DFT results

gaseous osmium tetroxide (OsO4), Os atom (bonded to 4 O), isolated molecule by PBEsol ΔSCF on r2SCAN+rVV10 geometries (remark: its lab check passed, but lacked some of these elements; its calibration, in a metal, may not carry over; functionals disagree widely; less sure for a transition metal in a compound) => vacuum-referenced Os 4f7/2 core-level binding energy calibrated against one experimental peak 64.46 eV